Calculated properties

According to G0W0@ωB97X-D3(BJ)//ωB97X-D3(BJ), gaseous MnCp(CO)(PF3) (name: carbonyl(cyclopentadienyl)(trifluorophosphine)manganese) (remark: not checked against measurements; a ground state's spin is unsure) has a negative of the energy of occupied level 25 relative to vacuum, counted from the highest, degenerate levels grouped of 22.1 eV, a negative of the energy of occupied level 26 relative to vacuum, counted from the highest, degenerate levels grouped of 22.9 eV, a negative of the energy of occupied level 27 relative to vacuum, counted from the highest, degenerate levels grouped of 27.3 eV, a negative of the energy of occupied level 28 relative to vacuum, counted from the highest, degenerate levels grouped of 34.5 eV, a negative of the energy of occupied level 29 relative to vacuum, counted from the highest, degenerate levels grouped of 37.9 eV and a negative of the energy of occupied level 30 relative to vacuum, counted from the highest, degenerate levels grouped of 39.4 eV.
According to G0W0@ωB97X-D3(BJ)//ωB97X-D3(BJ), gaseous WCl5(NEt2) (name: pentachloro(diethylamido)tungsten) (remark: not checked against measurements) has a negative of the energy of occupied level 25 relative to vacuum, counted from the highest, degenerate levels grouped of 24.7 eV, a negative of the energy of occupied level 26 relative to vacuum, counted from the highest, degenerate levels grouped of 24.9 eV, a negative of the energy of occupied level 27 relative to vacuum, counted from the highest, degenerate levels grouped of 25.2 eV and a negative of the energy of occupied level 28 relative to vacuum, counted from the highest, degenerate levels grouped of 28.8 eV.
According to G0W0@ωB97X-D3(BJ)//ωB97X-D3(BJ), gaseous Rh(Me-amd)(C2H4)2 (name: (N,N'-dimethylacetamidinato)bis(ethylene)rhodium) (remark: not checked against measurements) has a negative of the energy of occupied level 25 relative to vacuum, counted from the highest, degenerate levels grouped of 21.0 eV, a negative of the energy of occupied level 26 relative to vacuum, counted from the highest, degenerate levels grouped of 22.8 eV, a negative of the energy of occupied level 27 relative to vacuum, counted from the highest, degenerate levels grouped of 23.8 eV, a negative of the energy of occupied level 28 relative to vacuum, counted from the highest, degenerate levels grouped of 26.4 eV and a negative of the energy of occupied level 29 relative to vacuum, counted from the highest, degenerate levels grouped of 28.9 eV.
At the G0W0@ωB97X-D3(BJ)//ωB97X-D3(BJ) level, gaseous Ni(NMe2)2 (name: bis(dimethylamido)nickel) (remark: not checked against measurements; a ground state's spin is unsure) shows a negative of the energy of occupied level 25 relative to vacuum, counted from the highest, degenerate levels grouped of 15.8 eV, a negative of the energy of occupied level 26 relative to vacuum, counted from the highest, degenerate levels grouped of 15.9 eV, a negative of the energy of occupied level 27 relative to vacuum, counted from the highest, degenerate levels grouped of 19.7 eV, a negative of the energy of occupied level 28 relative to vacuum, counted from the highest, degenerate levels grouped of 19.9 eV, a negative of the energy of occupied level 29 relative to vacuum, counted from the highest, degenerate levels grouped of 22.6 eV and a negative of the energy of occupied level 30 relative to vacuum, counted from the highest, degenerate levels grouped of 27.0 eV.
At the G0W0@ωB97X-D3(BJ)//ωB97X-D3(BJ) level, gaseous Ni(dmap)2 (name: bis(1-dimethylamino-2-propoxo)nickel) (remark: not checked against measurements) shows a negative of the energy of occupied level 25 relative to vacuum, counted from the highest, degenerate levels grouped of 20.1 eV, a negative of the energy of occupied level 26 relative to vacuum, counted from the highest, degenerate levels grouped of 22.4 eV, a negative of the energy of occupied level 27 relative to vacuum, counted from the highest, degenerate levels grouped of 23.1 eV, a negative of the energy of occupied level 28 relative to vacuum, counted from the highest, degenerate levels grouped of 23.7 eV, a negative of the energy of occupied level 29 relative to vacuum, counted from the highest, degenerate levels grouped of 28.3 eV and a negative of the energy of occupied level 30 relative to vacuum, counted from the highest, degenerate levels grouped of 29.3 eV.
According to G0W0@ωB97X-D3(BJ)//ωB97X-D3(BJ), gaseous Hf(CH2Ph)Cl3 (name: (benzyl)trichlorohafnium) (remark: not checked against measurements) has a negative of the energy of occupied level 25 relative to vacuum, counted from the highest, degenerate levels grouped of 27.2 eV.
According to G0W0@ωB97X-D3(BJ)//ωB97X-D3(BJ), gaseous CuH(dmap) (name: (1-dimethylamino-2-propoxo)hydridocopper) (remark: not checked against measurements) has a negative of the energy of occupied level 25 relative to vacuum, counted from the highest, degenerate levels grouped of 14.8 eV, a negative of the energy of occupied level 26 relative to vacuum, counted from the highest, degenerate levels grouped of 14.8 eV, a negative of the energy of occupied level 27 relative to vacuum, counted from the highest, degenerate levels grouped of 14.8 eV, a negative of the energy of occupied level 28 relative to vacuum, counted from the highest, degenerate levels grouped of 15.7 eV, a negative of the energy of occupied level 29 relative to vacuum, counted from the highest, degenerate levels grouped of 15.7 eV and a negative of the energy of occupied level 30 relative to vacuum, counted from the highest, degenerate levels grouped of 16.4 eV.